Computed values

Compound & Symmetry & System & Method & Remark & Formation energy [eV/atom] \\
\hline
ordered In$_{0.5}$Ga$_{0.5}$S$_{0.25}$Se$_{0.75}$ & Pm, No. 6 & - & r²SCAN+rVV10 & doubtful: it includes the strain energy of another functional's geometry & -0.7 \\
Cu2CrSiSe4 & Pmn21 & - & DFT-PBEsol & - & -0.2 \\
Li$_2$PbSnS$_2$Se$_2$ & P2, No. 3 & P2-ordered, unlike-pair fraction 44% & PET-OMat-S (machine-learned potential) & doubtful & -0.8 \\
Mo$_3$PtS$_7$Te & Pm, No. 6 & - & DFT (LDA) & doubtful: it includes the strain energy of another functional's geometry & -0.8 \\
HfMgTi$_2$P$_2$ & I4mm, No. 107 & - & revTPSS & doubtful: it includes the strain energy of another functional's geometry & -0.9 \\
CH$_7$P$_7$Se$_4$ & Pc, No. 7 & - & DFT (LDA) & doubtful: it includes the strain energy of another functional's geometry & 0.2 \\
Rb4IrO4 & C2/m & - & DFT-PBEsol & - & -1.2 \\
Y$_3$Au$_4$As$_4$ & Immm, No. 71 & - & PET-OMat-S (machine-learned potential) & - & -0.7 \\
Co$_7$LiCu$_4$ & Pmm2, No. 25 & - & DFT-HSE06 & doubtful: it includes the strain energy of another functional's geometry & 0.1 \\
TaFe$_3$ & Pm-3m, No. 221 & - & MACE-MPA-0 (machine-learned potential) & - & 0.0 \\
Ba2AgAuTe2F2 & P-4m2 & - & SevenNet-l3i5 (machine-learned potential) & - & -2.0 \\
ZnHfN$_2$ & P3m1, No. 156 & - & DFT-PBEsol & - & -1.1 \\
B$_3$AlNAs$_3$ & P3m1, No. 156 & - & DFT-r2SCAN & - & 0.3 \\
Ni$_{12}$AlSi$_3$ & P4/mmm, No. 123 & - & optB86b-vdW & doubtful: it includes the strain energy of another functional's geometry & -0.5 \\
TaAg4 & C2/m & - & DFT-HSE06 & doubtful: it includes the strain energy of another functional's geometry & 0.5 \\
PbHg$_3$Te$_4$ & Cm, No. 8 & - & PET-MAD-S 1.6 (machine-learned potential) & doubtful: a label or description may not fit the structure that was computed & -0.2 \\
NbSnO$_4$ & Cmmm, No. 65 & - & DFT-PBEsol & - & -2.2 \\
Ca$_4$SbAsBr$_2$ & I-4m2, No. 119 & - & LAK & doubtful: it includes the strain energy of another functional's geometry & -1.7 \\
CaCuZn$_2$Se$_4$ & I-42m, No. 121 & - & DFT-r2SCAN & - & -0.9 \\
C22H24Se4 & P-1 & - & HSE06+D3(BJ) & - & 0.0 \\
AgInS$_2$O$_8$ & C2/m, No. 12 & - & revTPSS & doubtful: it includes the strain energy of another functional's geometry & -1.2 \\
Ir4Au5Ni & P4/mmm & - & SevenNet-0 (machine-learned potential) & - & 0.4 \\
Nb$_2$W$_3$S$_2$Se$_8$ & P3m1, No. 156 & - & PET-OMat-S (machine-learned potential) & doubtful: it includes the strain energy of another functional's geometry & -0.5 \\
MgGaBSe$_2$STe & P1, No. 1 & - & DFT-r2SCAN & - & -0.7 \\